Calculated properties

Formula & System & Method & Remark & Result \\
\hline
Nb–O bond scission in NbO(OH)2-ONbO(OH)2, a molecular model of Nb2O5, via acidic hydrolysis with H3O⁺ in water & 3 further explicit waters, etchant at 1 mol/L, hydrolysis & r2SCAN-D4/SMD//B3LYP-D4 & this method missed its lab check; in ωB97M-V/SMD it lies below a neighboring minimum, so is no barrier from that side; includes the metal's uptake of water; the metal may hold too few waters; forms with a further bridge, which can be much lower, were left out & ΔGTS relative to the free reactants for Nb–O bond scission at 25 °C 31.9 kJ mol⁻¹ \\
the aqueous cleavage of the Hf-N bond of Hf(OH)3-NHHf(OH)3 (a cluster model of the oxidised surface of a nitride of Hf) by acid hydrolysis with H3O⁺ & 3 further explicit waters, etchant at 1 mol/L, hydrolysis & LC-ωPBE-D3(BJ)/SMD//B3LYP-D4 & this method missed its lab check; no saddle was found, so a constrained structure stands in for it; includes the metal's uptake of water; the metal may hold too few waters; forms with a further bridge, which can be much lower, were left out & ΔGTS relative to the free reactants for Hf–N bond scission at 25 °C -119.4 kJ mol⁻¹ \\
water attack that cleaves the Zr–N bond of the oxidized zirconium nitride surface model Zr(OH)3-NHZr(OH)3 in an aqueous medium & 3 further explicit waters, in pure water, hydrolysis & ωB97M-V/C-PCM//B3LYP-D4 & this method missed its lab check; no saddle was found, so a constrained structure stands in for it; includes the metal's uptake of water; the metal may hold too few waters; forms with a further bridge, which can be much lower, were left out & ΔGTS relative to the free reactants for Zr–N bond scission at 25 °C -137.7 kJ mol⁻¹ \\
solution-phase Si-Si bond oxidation of Si(OH)3-SiH3 (Si cluster model, oxidizer: Br2, solvent: water) & 3 further explicit waters, etchant at 1 mol/L, one-step oxidation & ωB97M-V/SMD//B3LYP-D4 & this method missed its lab check & Gibbs energy of the transition state relative to the separated reactants (2 Si-Br bonds form, Si-Si breaks and Br-Br breaks, 25 °C) 82.7 kJ/mol; ΔG of the product complex vs. separated reactants (25 °C) -342.2 kJ mol⁻¹ \\
the aqueous oxidation of the Ge-Sn bond of GeH2(OH)-SnH3 (a cluster model of GeSn) by H2O2 & 3 further explicit waters, etchant at 1 mol/L, one-step oxidation & ωB97M-V/C-PCM//B3LYP-D4 & this method missed its lab check; probably too high, as this functional overestimates saddles with a long O-O bond & Gibbs energy of the transition state relative to the separated reactants (Ge-O forms, Sn-O forms, Ge-Sn breaks, O-O breaks and 2 H transfers, 25 °C) 148.2 kJ/mol \\
aqueous oxidation of the Ge-Ge bond of GeH(GeH3)(SiH3)-GeH3 (a cluster model of SiGe) by HO2⁻ & 3 further explicit waters, etchant at 1 mol/L, one-step oxidation & ωB97M-V/C-PCM//B3LYP-D4 & this method missed its lab check; probably too high, as this functional overestimates saddles with a long O-O bond & Gibbs energy of the transition state relative to the separated reactants (2 Ge-O bonds form, Ge-Ge breaks and O-O breaks, 25 °C) 116.7 kJ/mol \\
the aqueous cleavage of the Ge-Si bond of Ge(SiH3)2(OH)-SiH3 (a cluster model of SiGe) by HF2⁻ & 3 further explicit waters, etchant at 1 mol/L, direct path with no adduct & ωB97M-V/C-PCM//B3LYP-D4 & this method missed its lab check; a structure keeps a stray imaginary mode & G_rel of the TS (Ge–F formation + Ge–Si scission + 2 H transfers, 25 °C, zero at isolated reactants) 158.7 kJ mol⁻¹ \\
the aqueous oxidation of the Ge-H bond of GeH(GeH3)2-H (a cluster model of germanium) by H2O2 & 6 further explicit waters, etchant at 1 mol/L, one-step oxidation & ωB97M-V/C-PCM//B3LYP-D4 & this method missed its lab check; probably too high, as this functional overestimates saddles with a long O-O bond & Gibbs energy of the transition state relative to the separated reactants (Ge-O forms, H-O forms, Ge-H breaks, O-O breaks and H transfer, 25 °C) 181.4 kJ/mol \\
Ge-Te bond breaking by HBr(aq) in GeTe modeled as a GeH2(OH)-TeGeH3 cluster & 3 further explicit waters, etchant at 1 mol/L, its parts already together, direct path with no adduct & r2SCAN-D4/SMD//B3LYP-D4 & this method missed its lab check; the vibrations don't confirm a saddle & free-energy barrier from the separated reactants for Ge–Br bond formation and Ge–Te bond cleavage at 25 °C 63.3 kJ mol⁻¹ \\